{"formula": "La2Rh3Ge", "sg": "R-3m", "case": "-1.5% biaxial strain in the (0001) plane", "xc": "GGA-PBEsol", "frequency of the lowest Γ-point optical mode (negative values denote imaginary frequencies) [cm⁻¹]": 75.32}
{"formula": "rhombohedral Cd1 Se5 Zn4", "sg": "R3m, No. 160", "case": "-2.25% (0001) biaxial strain", "xc": "Stillinger-Weber (force field)", "frequency of the lowest Γ-point optical mode (negative values denote imaginary frequencies) [cm⁻¹]": 41.21}
{"formula": "tetragonal Nb1 Re2 Zr1", "sg": "P4/mmm, No. 123", "case": "under +3.38% shear between [100] and [001]", "xc": "r²SCAN", "frequency of the lowest Γ-point optical mode (negative values denote imaginary frequencies) [cm⁻¹]": 125.4}
{"formula": "monoclinic Ca1 O1 S3 Y2", "sg": "Cm, No. 8", "xc": "vdW-DF2", "frequency of the lowest Γ-point optical mode (negative values denote imaginary frequencies) [cm⁻¹]": 85.25}
{"formula": "tetragonal Mg1 Pb2 Se5 Zn2", "sg": "I-4m2, No. 119", "xc": "PET-MAD-S 1.6 (machine-learned potential)", "frequency of the lowest Γ-point optical mode (negative values denote imaginary frequencies) [cm⁻¹]": -38.50}
{"formula": "rhombohedral Cd3 Hg4 Se2 Te5", "sg": "R3m, No. 160", "xc": "BEEF-vdW", "frequency of the lowest Γ-point optical mode (negative values denote imaginary frequencies) [cm⁻¹]": 13.14}
{"formula": "orthorhombic O4 Pb1 Sr3", "sg": "Amm2, No. 38", "xc": "LDA", "frequency of the lowest Γ-point optical mode (negative values denote imaginary frequencies) [cm⁻¹]": -50.61}
{"formula": "tetragonal Hf1 Ni1 Ru1 Si2", "sg": "I-4m2, No. 119", "xc": "PET-OMat-S (machine-learned potential)", "frequency of the lowest Γ-point optical mode (negative values denote imaginary frequencies) [cm⁻¹]": 102.5}
{"formula": "rhombohedral Au8 F6 S1", "sg": "R-3, No. 148", "xc": "r²SCAN", "frequency of the lowest Γ-point optical mode (negative values denote imaginary frequencies) [cm⁻¹]": 15.41}
{"formula": "tetragonal As1 Mn1 O1 Sc1", "sg": "P4/nmm, No. 129", "xc": "r²SCAN", "frequency of the lowest Γ-point optical mode (negative values denote imaginary frequencies) [cm⁻¹]": 41.93}
{"formula": "tetragonal Nb1 Ta2", "sg": "I4/mmm, No. 139", "xc": "vdW-DF-cx", "frequency of the lowest Γ-point optical mode (negative values denote imaginary frequencies) [cm⁻¹]": 138.3}
{"formula": "BeZnGe2As4", "sg": "I-4", "case": "+4.5% shear strain between [100] and [001]", "xc": "r²SCAN", "frequency of the lowest Γ-point optical mode (negative values denote imaginary frequencies) [cm⁻¹]": 89.88}
{"formula": "cubic Al1 Cs2 F6 Na1", "sg": "Fm-3m, No. 225", "xc": "GGA-PBEsol", "frequency of the lowest Γ-point optical mode (negative values denote imaginary frequencies) [cm⁻¹]": 81.94, "direction-averaged optical dielectric constant": 2.329, "direction-averaged n(0)": 1.526, "linear birefringence (e-ray index minus o-ray index)": 0.000}
{"formula": "tetragonal C2 Cr1 Mo1 Nb1 V1", "sg": "P4mm, No. 99", "xc": "r²SCAN", "frequency of the lowest Γ-point optical mode (negative values denote imaginary frequencies) [cm⁻¹]": 166.2}
{"formula": "monoclinic Mg2 O6 Ti1 Zr1", "sg": "C2/m, No. 12", "xc": "r2SCAN+D3(BJ)-ATM", "frequency of the lowest Γ-point optical mode (negative values denote imaginary frequencies) [cm⁻¹]": -140.8, "direction-averaged optical dielectric constant": 4.785, "direction-averaged n(0)": 2.188}
{"formula": "tetragonal cobalt disilicide", "sg": "I4/mcm, No. 140", "case": "at 4.5 GPa", "xc": "r²SCAN", "frequency of the lowest Γ-point optical mode (negative values denote imaginary frequencies) [cm⁻¹]": 183.4}
{"formula": "orthorhombic vanadium monoboride", "sg": "Pnma, No. 62", "xc": "PET-OMat-S (machine-learned potential)", "frequency of the lowest Γ-point optical mode (negative values denote imaginary frequencies) [cm⁻¹]": 271.4}
{"formula": "hexagonal tungsten digermanide", "sg": "P6222, No. 180", "case": "in the CrGe2 lattice", "xc": "r²SCAN", "frequency of the lowest Γ-point optical mode (negative values denote imaginary frequencies) [cm⁻¹]": 127.5}
{"formula": "tetragonal Lu1 O8 V2 Y1", "sg": "I-4, No. 82", "xc": "PET-OMat-S (machine-learned potential)", "frequency of the lowest Γ-point optical mode (negative values denote imaginary frequencies) [cm⁻¹]": 118.3}
{"formula": "WRu3", "sg": "P4/mmm", "xc": "PET-MAD-S 1.6 (machine-learned potential)", "frequency of the lowest Γ-point optical mode (negative values denote imaginary frequencies) [cm⁻¹]": 87.80}
{"formula": "orthorhombic diphosphorus trisulfide", "sg": "Pmn21, No. 31", "xc": "r2SCAN+D3(BJ)", "frequency of the lowest Γ-point optical mode (negative values denote imaginary frequencies) [cm⁻¹]": 59.65}
{"formula": "hexagonal Ge1 La2 Ni3", "sg": "P-6m2, No. 187", "xc": "HISS+SOC", "frequency of the lowest Γ-point optical mode (negative values denote imaginary frequencies) [cm⁻¹]": 71.36}
{"formula": "tetragonal Au1 Ga1 Se2", "sg": "P42/m, No. 84", "xc": "HSE06", "frequency of the lowest Γ-point optical mode (negative values denote imaginary frequencies) [cm⁻¹]": 44.12}
{"formula": "monoclinic P1 Sb1 Si1 Zn1", "sg": "Cc, No. 9", "case": "-1.5% (001) biaxial strain", "xc": "GGA-PBEsol", "frequency of the lowest Γ-point optical mode (negative values denote imaginary frequencies) [cm⁻¹]": 67.10}